| crystal | space group | system | theory | remark | result |
|---|---|---|---|---|---|
| monoclinic hafnia | - | substitutional tantalum impurity at the hafnium site (TaHf) | DD-RSH-CAM | - | nearest-neighbor Ta-O distance (charge state -3) 2.01 Å; Ta off-site displacement, q = -3 0.48 Å |
| HZO | #4 | interstitial tantalum atom (Ta_i), alloy with an ordered atomic arrangement | DFT (r2SCAN) | this charge state isn't settled | nearest-neighbor Ta-O distance (charge state +5) 1.90 Å; nearest-neighbor Ta-O distance (charge state +4) 1.92 Å; nearest-neighbor Ta-O distance (charge state +1) 2.09 Å |
| rhombohedral yttrium oxyfluoride | - | substitutional tantalum impurity at the yttrium site (TaY) | DFT (r2SCAN) | - | nearest-neighbor Ta-O distance (charge state -3) 1.97 Å; Ta off-site displacement, q = -3 0.72 Å |
| indium gallium zinc oxide | #160 | interstitial tantalum atom (Ta_i) | hybrid DFT (HSE06) | the guest may have taken a host atom's site; this charge state isn't settled | nearest-neighbor Ta-O distance (charge state +5) 1.93 Å |